DFT results

We ran r²SCAN+rVV10 on Tb6OsI10 (space group P-1) (temperature: 600 K) and found that its 3rd-order/2nd-order force ratio in percent for thermal displacements with classical statistics is 26, its percentage of the inverse lifetime of heat-carrying phonons due to four-phonon collisions is 13 and its coherence contribution to lattice thermal conductivity in percent is 23.